Compound; Space group; System; Method; Remark; Result
reactant-side complex (gas-phase ligand exchange, AlCl3 + Zn(C2H5)2 → Al(C2H5)Cl2 + Zn(C2H5)Cl); -; multiplicity = 1; ωB97X-D3(BJ); -; "zinc–chlorine distance for the bond that the reaction forms 2.92 Å; Mayer bond order (MBO) of the Zn–Cl bond created during the reaction 0.12"
gas-phase reaction Si(nPr)Cl3 + NH3 → Si(nPr)Cl2(NH2) + HCl; -; -; ωB97M-V//PBE0-D3(BJ); "not checked against measurements; the barrier from the reactants' complex may be much higher"; "ΔH^‡ at 298 K for one step, referenced to isolated reactants 51.8 kJ/mol; single-step activation free energy from separated reactants at 298 K and 1 bar 98 kJ/mol; single-step activation free energy from separated reactants at 500 K and 1 bar 131 kJ/mol; single-step activation free energy from separated reactants at 700 K and 1 bar 163 kJ/mol"
reaction AlH3* + CoCl2* → AlH3Cl* + CoCl* on the Al/Co-terminated CoAl(110) surface; -; -; RPBE//rev-vdW-DF2; "this method puts whole depositions too far uphill; the program warned about an electronic state"; energy change of the surface reaction, each species adsorbed on its own -0.79 eV
gas-phase electron-impact dissociative ionization e + MoBr(CO) → Mo(CO)⁺ + Br + 2e; -; -; r2SCAN-D4//ωB97X-D3(BJ); not checked against measurements; thermochemical onset at 0 K 10.86 eV
HfCp2Me2 adsorbed on Ru(0001), with a quarter layer of O in hcp hollows (2×2); -; coverage 0.99 per nm², reacted: split into HfC11H13 (on O) and CH3 (on Ru), 1 Hf-C bond opened; r2SCAN+rVV10; "not checked against measurements; other products may be lower"; reactive adsorption energy relative to the gas-phase molecule (negative = exothermic) -2.64 eV
gas-phase reaction e + TaCl → Cl⁺ + Ta + 2e; -; -; ωB97M-V//ωB97X-D3(BJ); "not checked against measurements; a ground state's spin is unsure; an atom's spin-orbit lowering may be too small"; thermochemical onset at 0 K 17.27 eV
low-density amorphous structure of InGaZnO4 at 4.75 grams per cubic centimetre; -; O atom (neighbours Ga at 1.88 Å (which has 4 O), In at 2.14 Å (5 O), In at 2.19 Å (5 O)), defect-free, melt-quenched sample 4, broadened by 1 eV, energy scale aligned to the experimental peak of ZnO; LAK with a full core hole on r2SCAN geometries; "not checked against measurements; a learned potential made the glass"; "cross section at the 1st of 5 maxima in the O K-edge NEXAFS spectrum 1.04 Mb; cross section at the 2nd of 5 maxima in the O K-edge NEXAFS 0.84 Mb; oxygen K-edge X-ray absorption cross section at peak 3 of 5 0.68 Mb; σ_peak (O K-edge, peak 4 of 5) 0.45 Mb; σ_peak (O K-edge, peak 5 of 5) 0.43 Mb"
the gas-phase reaction AlF → Al + F; -; -; a collision-limit estimate on CCSD(T)//PBE0-D3(BJ) with Lindemann falloff; not checked against measurements; log k upper limit (base 10, k in s⁻¹) at 300 °C and 100 Pa N2 -53.7
fluorinated monoclinic HfO2(-111), with 18.3 F per nm²; -; ligand transfer F* + GaCl3 → Cl* + GaFCl2, which hands Cl to a top Hf atom (originally bonded to 5 F and 3 O), 1.31 nm² cell; HSE06-D3(BJ)//r2SCAN+rVV10; "not checked against measurements; other bonds change too; the starting site has a lower form; the surface is metastable, as it has a lower form"; "E_rxn, isolated reactants to isolated products 0.71 eV; energy change from the separated reactants to the products as adsorbed, desorption not included -0.66 eV; E_des of the gaseous product 1.37 eV"
gas-phase ion-pair dissociation e⁻ + ClO2F → ClOF⁺ + O⁻ + e⁻; -; -; r2SCAN-D4//ωB97X-D3(BJ); not checked against measurements; thermochemical onset at 0 K 12.37 eV
monoclinic AuAl; P21/m; chlorine atom occupying an aluminum lattice site, Al(2e) site, first neighbor Au at 2.61 Å, monoclinic β = 92°; PBEsol + defect scattering theory; not checked against measurements; Tr(Δρ0)/(3c) (c → 0) 31.1 μΩ cm per at.%
gas-phase dissociation n-C3F7OCH3 → C2F5 + CH3OCF2; -; parent molecule: heptafluoropropyl methyl ether; PBE0-D3(BJ)//ωB97X-D3(BJ); not checked against measurements; BDE(0 K) 3.64 eV